Calculated properties

| Compound | Symmetry | System | Theory | Remark | Result |
|---|---|---|---|---|---|
| Ru(0001), with a quarter layer of O in hcp hollows (2×2) | - | intact adsorbed HNEt2, coverage 0.99 per nm² | r2SCAN on r2SCAN+rVV10 geometries | - | surface work function in the presence of the adsorbate 4.13 eV |
| AlCl3 on Al/Ni-terminated NiAl(110) with 22.4 preadsorbed Ni atoms per nm² | - | 0.94 nm² cell | rev-vdW-DF2 | the surface itself rearranges; the program warned about an electronic state; the layer rearranges into a higher form than its reference, and a lower one may exist | q_Bader(ads) 0.07 e; ΔΦ_ads 0.06 eV; maximum harmonic vibrational wavenumber of the adsorbate 356 cm^-1 |
| MnP-type NiSi (011) twin boundary with Mn in place of Ni | - | 3.01 solute atoms per nm² | DFT-LDA | the functionals differ on the solute's moment | m_Mn, magnetic moment of the Mn solute 0.00 μ_B |
| amorphous oxide of In and Ga in the atomic ratio 1:2 | - | O atom (of a hydroxyl; neighbours Ga at 1.92 Å (which has 4 O), In at 2.13 Å (6 O); H at 0.976 Å; 0.98 Å from the defect) at interstitial H (charge +1; as a hydroxyl; nearest metals Ga at 2.5 Å, In at 2.6 Å, Ga at 2.7 Å, Ga at 2.8 Å and In at 3.2 Å), 1 eV broadening, energy scale calibrated to ZnO's measured peak | r2SCAN with a full core hole | not checked against measurements; a learned potential made the glass | O K-edge XANES peak height (absolute cross section, peak 1 of 2) 1.46 Mb; cross section at the 2nd of 2 maxima in the O K-edge NEXAFS 0.48 Mb |
| (Na, Nb) co-substituted perovskite CaTiO3 (4 Na on Ca sites and 4 Nb on Ti sites per 8 formula units) | - | one quasi-random cell, stress-free, space group P1, pseudocubic axes a ≤ b ≤ c | r2SCAN+rVV10 | this method missed its lab check; the perovskite cell's tilts and polarity may come from its cation order; the cell is polar, so this may be a frozen ferroelectric's response; its force constants are noisier than usual | frequency of the soft mode polarized along a 74 cm^-1; wavenumber of the soft transverse optical phonon polarised along b 67 cm^-1; frequency of the c-polarised soft phonon 39 cm^-1; soft-mode fraction of the ionic dielectric tensor component ε_ion,aa 0.11; soft-mode dielectric strength normalised to the sum over all polar phonons (E ∥ b) 0.26; c-axis soft-mode contribution normalized to the c-axis ionic dielectric constant 0.24 |
| tetragonal SrTiO3 | I4/mcm | Tc substitutional on Ti, charge -1, spin 1, about C2h symmetry, nucleus: Ti with 6 O at 1.92 to 1.99 Å, 3.9 Å from the atom with the most spin, mean of 2 alike | PBEsol on HSE06 geometries | not checked against measurements; some of the distortion may be the host's own; the sign means little, as η is near 1 | ⁴⁷Ti quadrupolar coupling constant 1.42 MHz |
| GaAs | - | Se–vacancy pair moving on the As sublattice, path: the lowest for long-range travel, charge +2 | HSE06 hybrid DFT | the pair may not be bound; a rival form or path lies close; the same calculation in r2SCAN missed its lab check | lowest eigenvalue of the saddle-point elastic dipole tensor relative to the orientation-averaged ground state (positive for lattice expansion) -3.2 eV; intermediate principal component of the activation elastic dipole, saddle point minus orientation-averaged ground state (positive if it expands the crystal) 0.6 eV; largest principal value of the saddle-point elastic dipole tensor relative to the orientationally averaged ground-state dipole tensor (positive for lattice expansion) 14.8 eV |
| OH-terminated amorphous InGaZnO4 (6.9 OH nm⁻²) | - | C atom (in C8H19N2Ta; bonded to 2 H, N and C; one of 2 alike) of the adsorbed product of the step O-H* + O-Ta(NtBu)(NEt2)2* → (O)2Ta(NtBu)(NEt2)* + HNEt2 (earlier: Ta(NtBu)(NEt2)3 binds at O-H and loses NEt2 as HNEt2), coverage 0.86 per nm² | HSE06 ΔSCF on r2SCAN+rVV10 geometries | not checked against measurements; one small patch, and a learned potential made the glass; the surface is metastable, as it has a lower form; the product may have lower forms | core-level C 1s binding-energy shift (relative to C bonded to 2 H, N and C in gaseous Ta(NtBu)(NEt2)3, a mean over 6 such atoms) -0.96 eV |